First-principles data

We ran harmonic transition-state theory on RPBE//rev-vdW-DF2 on the reaction Ru(CH2CHCH2)2(cod)* → Ru(CH2CHCH2)2* + cod* on Ru(0001) precovered with 7.5 NH per nm² (1.59 nm² cell, cod: 1,5-cyclooctadiene) (remark: the layer has a lower arrangement that the search missed; may be too fast, as any rise to the separated fragments isn't counted; the reactant is unbound in this method, so this means little) and found that its log10 of the forward rate constant in s⁻¹ (200 °C) is -4.4, its log10 of the forward rate constant in s⁻¹ (300 °C) is -0.7 and its log10 of the forward rate constant in s⁻¹ (400 °C) is 1.8.
When MoO$_2$Br$_2$(ads) → MoO$_2$Br(ads) + Br(ads) on Mo(110) at a Zn precoverage of 14.3 nm⁻² (supercell area of 1.12 nm²) is calculated with harmonic transition-state theory on rev-vdW-DF2 (remark: this method missed its lab check on clean surfaces' barriers; may be too fast, as any rise to the separated fragments isn't counted), the log10 of the forward rate constant in s⁻¹ (200 °C) is 12.4, the log10 of the forward rate constant in s⁻¹ (300 °C) is 12.4 and the log10 of the forward rate constant in s⁻¹ (400 °C) is 12.5.